First-principles data

| formula | symmetry | method | result |
|---|---|---|---|
| PaFeAsN | P4/nmm | r2SCAN | shortest Pa–N bond length 2.28 Å; shortest Fe–As bond length 2.49 Å |
| Cu2AgAu2Ga2 | C2/m | r2SCAN | shortest Cu–Ga bond length 2.56 Å; shortest Au–Ga bond length 2.67 Å; shortest Ag–Ga bond length 2.82 Å |
| Zr3MnSi2 | Pnma | r2SCAN | shortest Mn–Si bond length 2.45 Å; shortest Zr–Mn bond length 2.74 Å; shortest Zr–Si bond length 2.78 Å |
| Tl3RuBr2F6 | C2/m | r2SCAN | shortest Ru–F bond length 1.88 Å; shortest Tl–F bond length 2.89 Å; shortest Tl–Br bond length 3.15 Å |
| CaPu2F7 | R-3m | r2SCAN | shortest Ca–F bond length 2.28 Å; shortest Pu–F bond length 2.29 Å |
| Ca2MgRh4As3 | P-4m2 | r2SCAN | shortest Rh–As bond length 2.38 Å; shortest Mg–Rh bond length 2.56 Å; shortest Ca–Rh bond length 3.12 Å |
| Mg2Ag3Ga2 | C2/m | r2SCAN | shortest Ga–Ga distance 2.53 Å; shortest Ag–Ga bond length 2.64 Å; shortest Mg–Ga bond length 2.76 Å |
| LiCeSnCl6 | P-31c | r2SCAN+U | shortest Li–Cl bond length 2.60 Å; shortest Ce–Cl bond length 2.77 Å; shortest Sn–Cl bond length 2.86 Å |
| LaNi4B | P6/mmm | r2SCAN | shortest Ni–B bond length 2.04 Å; shortest Ni–Ni distance 2.51 Å; shortest La–Ni bond length 2.91 Å |
| Rb2EuMgBi2 | P-4m2 | r2SCAN+rVV10 | shortest Eu–Bi bond length 3.18 Å; shortest Mg–Bi bond length 3.18 Å; shortest Rb–Bi bond length 3.80 Å |
| C9H11N3O2S | P-1 | r2SCAN+rVV10 | shortest H–O bond length 0.97 Å; shortest H–N bond length 1.01 Å; shortest C–H bond length 1.08 Å; shortest C–N bond length 1.29 Å; shortest C–O bond length 1.36 Å; shortest C–C distance 1.39 Å |
| ZnPbP14 | Pnma | r2SCAN | shortest P–P distance 2.19 Å; shortest Zn–P bond length 2.41 Å; shortest Pb–P bond length 2.79 Å |